Simulation summary

With r²SCAN, we obtain for high-temperature clinoenstatite (MgSiO3) (C2/c, monoclinic) a net magnetic moment μ of 0.00 μ_B/atom.

With HSE06, on the structure from r2SCAN+U, we obtain for Ni2GeO4 (Fd-3m, cubic) an optical permittivity ε_opt of 4.12.

Calculations on Ru2Al3 (I4/mmm, tetragonal) with r²SCAN yield a mean atomic volume of 13.5 Å3/atom.

With strained cells' levels (r2SCAN, without spin-orbit coupling), we obtain for Li2MgGeTe4 (I-4, tetragonal) a DP constant for holes of 1.1 eV.